First-principles data

GGA-PBEsol predicts that the neutral F interstitial in CoLaN3 in No. 12 (30-atom cell, from the pure elements) has a ΔEf of -4.0 eV. r²SCAN predicts that the (010) surface of La2NiSb in Pnma (4.5 Å film) has a surface energy σ of 1.0 J/m^2. MS0 gives a neutral Cs vacancy in Cs2GeAs2 in Ibam (30-atom cell) a total spin moment ms of the cell of 0.997 μ_B and a maximum site-projected spin moment of 0.101 μ_B. HSE06 predicts that the (010) surface of Al2CaO4 in No. 11 (7.5 Å film) has a nearest-neighbor distance averaged over all atoms of 1.929 Å, a slab thickness d between the centres of the outermost atoms of 5.746 Å and a shortest interatomic distance d_min of 1.822 Å. r2SCAN+SOC predicts that the (100) surface of PtZr2Si2 in No. 71 (5.7 Å film) has an electron work function of 4.1 eV. AM05 gives MnSrBaO4 in No. 107 a maximum site-projected spin moment of 2.546 μ_B. r2SCAN+D3(BJ) gives Bi2In2SSeTe4 in No. 8 an enthalpy of formation of -0.4 eV per atom. SevenNet-l3i5 (machine-learned potential) gives a neutral native N interstitial in c-BN (54-atom cell, B-rich) a ΔEf of 9.6 eV. LDA predicts that CoUAs2 in No. 129 has a density of states within about 0.4 eV of the Fermi energy of 1.804 states/eV per atom, a spin polarization near the Fermi level of 36.16 % and a maximum site-projected spin moment of 0.860 μ_B. r2SCAN+D3(BJ) gives Ca2Al2Se5 in P-3m1 an a-axis length of 4.000 Å and a cell parameter along the c axis of 16.65 Å. r²SCAN predicts that a neutral Ba vacancy (9-fold site) in Ba6Au2Al in Fmmm (27-atom cell) has a density of states within about 0.4 eV of the Fermi energy of 0.858 states/eV per atom. As measured, undoped As2Te3 (C2/m) has a band gap of 1.0 eV (298 K). r2SCAN+D3(BJ) predicts that P substituting for As in beta-As2Te3 in R-3m (1 in 14) has a calculated largest energy gap near the Fermi level of 0.349 eV and a calculated energy gap between occupied and unoccupied states of 0.349 eV. GGA-PBEsol predicts that the (100) surface of Pd7YSi2 in No. 139 (6.0 Å film) has a calculated electronic band gap of 0.0 eV. r2SCAN+rVV10 predicts that a neutral Rh-on-Ga antisite (8-fold site) in CrRh4Ga3 in R-3m (32-atom cell) has a density of states within about 0.4 eV of the Fermi energy of 0.531 states/eV per atom, a spin polarization near the Fermi level of 42.65 %, a total spin moment ms of the cell of 15.59 μ_B and a maximum site-projected spin moment of 3.084 μ_B. PBE0-1/3 predicts that Pb substituting for Al in CuZn2AlS4 in I-42m (1 in 5) has a calculated energy gap between occupied and unoccupied states of 1.777 eV, a total spin moment ms of the cell of 1 μ_B and a maximum site-projected spin moment of 0.140 μ_B. GGA-PBEsol predicts that a neutral Sn vacancy in CaLa2SnN in P4/mmm (30-atom cell, from the pure elements) has a ΔEf of 4.0 eV. r²SCAN gives a thin film exposing the (100) face of Ga5Mn2 (about 9 Å thick, with Sn for the outermost Ga) a density of states within about 0.2 eV of the Fermi energy of 0.423 states/eV per atom, a spin polarization near the Fermi level of -20.73 % and a maximum site-projected spin moment of 3.872 μ_B. r²SCAN predicts that Pt3Ca4 in No. 166 has an enthalpy of formation of -0.9 eV per atom. r²SCAN predicts that MgKSbCl6 in No. 149 has an incompressibility of 17 GPa. Stillinger-Weber (force field) gives Zn4SSe2Te in No. 38 an incompressibility of 80 GPa. HISS predicts that MoWZr2S8 in No. 25 has a density of states within about 0.4 eV of the Fermi energy of 0.288 states/eV per atom. HSE06 gives Te on the Se site (site 2 of 2) in IrLa6P2Se3 in No. 2 (1 in 9) a substitutional energy of 0.9 eV. r2SCAN+SOC predicts that a neutral Ti-on-Mo antisite (8-fold site) in TiMo in Pmmn (32-atom cell, Ti-rich) (remark: doubtful: it includes the strain energy of another functional's geometry) has a ΔEf of 0.3 eV. HSE06 predicts that In2WMoO8 in No. 2 has a magnetic moment per atom of 0.2 Bohr magnetons per atom.